Calculated properties

the rhombohedral ordered InP₀.₂As₀.₈(112̄0) surface (R3m, no. 160) (6.4 Å thick) was studied in DFT-r2SCAN, where its mean NN distance equals 2.604 Å, its distance between the top and bottom atomic planes of the slab equals 4.831 Å and its shortest interatomic contact equals 2.516 Å. Within DFT (LDA), the tetragonal NbP(110) surface (I4₁md, no. 109) (7.0 Å thick) is found to have a mean NN distance of 2.436 Å, a distance between the top and bottom atomic planes of the slab of 5.910 Å and a shortest interatomic contact of 2.366 Å. Within DFT-PBE, the NaCl-type LaSb(001) surface (19.6 Å thick) is found to have a mean NN distance of 3.241 Å, a distance between the top and bottom atomic planes of the slab of 16.45 Å and a shortest interatomic contact of 3.180 Å. the monoclinic NiCu₅(010) surface (C2/m, no. 12) (3.8 Å thick) was studied in DFT-PBEsol, where its mean NN distance equals 2.424 Å, its distance between the top and bottom atomic planes of the slab equals 2.398 Å and its shortest interatomic contact equals 2.398 Å. Within DFT-PBEsol, the (11-20) surface of La2O2Se (P-3m1) (6.1 Å film) is found to have a mean NN distance of 2.444 Å, a distance between the top and bottom atomic planes of the slab of 4.374 Å and a shortest interatomic contact of 2.251 Å. Within DFT-PBEsol, the trigonal MgCdZn₂S₄(112̄0) surface (P3m1, no. 156) (7.8 Å thick) is found to have a mean NN distance of 2.330 Å, a distance between the top and bottom atomic planes of the slab of 6.647 Å and a shortest interatomic contact of 2.234 Å. Within PBE+D3(BJ), a freestanding sheet of rhombohedral SbScSe₂Te (R3m, no. 160) (2 ML) is found to have a mean NN distance of 2.803 Å, a thickness between the outermost atoms of 16.40 Å and an average interlayer spacing of 9.625 Å. A freestanding sheet of tetragonal PbZrS₂F₂ (P4mm, no. 99) (1-layer slab) was studied in PBE+D3(BJ), where its mean NN distance equals 2.423 Å, its thickness between the outermost atoms equals 4.853 Å and its unit-cell parameter a equals 3.699 Å.